At the r2SCAN level, an additional H atom in a-WSi2 (averaged over cells, 50% occupancy of the most stable site in equilibrium with ideal H2 gas) (remark: not checked against measurements; a cell of the glass isn't fully settled; a learned potential made the glass) shows a gas pressure at 25 °C as log₁₀(p/bar) of 8.3, a gas pressure at 100 °C as log₁₀(p/bar) of 7.9 and a gas pressure at 400 °C as log₁₀(p/bar) of 7.4.